Task: estimate the r2SCAN result for a (10-10)-oriented surface of Pd2NiAu (R-3m, #166) (4.0 Å film).
Answer: density of states within about 0.2 eV of the Fermi level 0.653 states/eV per atom, spin polarisation near the Fermi level -45.46 % and largest spin moment on one atom 1.246 μB

Q: What does PBEsol give for a (11-20)-oriented surface of CsScS2 (P63/mmc, #194) (7.7 Å film)?
A: The ionization potential is 4.23 eV.

Q: What does MACE-MPA-0 (machine-learned potential) give for SnGeO3 (R-3) (remark: doubtful: it includes the strain energy of another functional's geometry)?
A: The energy of mixing from Sn2O3 and Ge2O3 in the R-3 structure is 103.4 meV/atom.

Q: What does SevenNet-l3i5 (machine-learned potential) give for BaIrRhSi2 (I-4m2, #119) (remark: without LO-TO splitting)?
A: The highest zone-center phonon frequency is 347 cm⁻¹.